3C-SiC, B$_{\mathrm{C}}$-B$_{\mathrm{C}}$ associate, 3C polytype, charge -1, spin 1/2, about C2v symmetry, nucleus: Si with 3 C at 1.89 to 1.91 Å and 1 B at 1.96 Å, 1.96 Å from the atom with the most spin, mean of 2 alike by r2SCAN on HSE06 geometries (remark: the isotropic part lacks core polarization) -> isotropic ²⁹Si hyperfine coupling a -55.4 MHz, axial ²⁹Si hyperfine coupling b (A∥ = a + 2b) -11.6 MHz
Si, Li$_{\mathrm{i}}$-V$_{\mathrm{Si}}$ associate, charge +1, spin 1, about C3v symmetry, nucleus: Si with 4 Si at 2.35 to 2.36 Å, 3.69 Å from the atom with the most spin, mean of 6 alike by DD-PBE0 on HSE06 geometries (remark: the isotropic part lacks core polarization) -> isotropic ²⁹Si hyperfine coupling a -6.81 MHz, axial ²⁹Si hyperfine coupling b (A∥ = a + 2b) -2.21 MHz